Simulation summary

compound & case & theory & remark & Ir–O separation at the saddle point for the bond that forms [Å] & smallest of the 4 scissile iridium–carbon bond distances at the transition state [Å] & longest of the 4 scissile Ir–C bond lengths in the TS geometry [Å] & lower bound on the magnitude of the imaginary vibrational frequency at the transition state [cm⁻¹] \\
\hline
a-SiO$_{2}$ with a surface OH coverage of 4.1 per nm² & reaction Ir(MeCp)(chd) → Ir(MeCp)* + chd (Ir(MeCp)(chd) = (1,3-cyclohexadiene)(methylcyclopentadienyl)iridium), surface cell area 1.45 nm² & r2SCAN+rVV10 & one patch of a glass that a learned potential made; the slab has a lower form & 4.14 & 2.08 & 3.43 & 93 \\